[RPBE on rescaled r2SCAN geometries] aluminium (Fm-3m, No. 225), complex formed by two interstitial hydrogen atoms, supercell with 108 lattice sites (remark: not checked against measurements; only an order of magnitude, with no vibrational entropy): log10 of the equilibrium pairing constant (the pairs' concentration over the product of the lone atoms', all per host atom, in dilute solution at 400 °C) = 0.7